GeSi3 (space group P2/m, #10) / HSE06 / computed smallest direct gap: 1.173 eV